Simulation summary

Q: What does r²SCAN give for ferroelectric orthorhombic ZrO$_2$ (biaxially strained by +1% in the (001) plane, cell otherwise fixed)?
A: The directionally averaged hole effective mass (harmonic mean) is 1.939 m₀, the E$_{strain}$ is 3.474 meV/atom and the mean in-plane stress (negative in compression) is 4.695 GPa.